Computed values

Crystal, Space group, Functional, Result
Nb3HfC2N2, P3m1, PBEsol, elastic stiffness c44 147.3 GPa; Poisson's ratio (Voigt–Reuss–Hill average) 0.255; longitudinal wave velocity of the polycrystalline aggregate 7.453 km s⁻¹; aggregate shear-wave velocity VS 4.277 km s⁻¹; θD^el 627.4 K
Hg8SSe7, P3m1, Stillinger-Weber (force field), elastic stiffness c44 17.51 GPa; Poisson's ratio (Voigt–Reuss–Hill average) 0.338; longitudinal wave velocity of the polycrystalline aggregate 3.113 km s⁻¹; aggregate shear-wave velocity VS 1.539 km s⁻¹; θD^el 169.9 K
In4PAs2Sb, P-42m, PET-OMAD-S (machine-learned potential), elastic stiffness c44 32.68 GPa; Poisson's ratio (Voigt–Reuss–Hill average) 0.299; Vickers hardness HV from an empirical formula 3.672 GPa; longitudinal wave velocity of the polycrystalline aggregate 3.941 km s⁻¹; aggregate shear-wave velocity VS 2.112 km s⁻¹; θD^el 228.6 K
Pt2CuGa, I4/mmm, PET-OMAD-S (machine-learned potential), elastic stiffness c44 78.15 GPa; Poisson's ratio (Voigt–Reuss–Hill average) 0.346; longitudinal wave velocity of the polycrystalline aggregate 4.286 km s⁻¹; aggregate shear-wave velocity VS 2.081 km s⁻¹; θD^el 290.6 K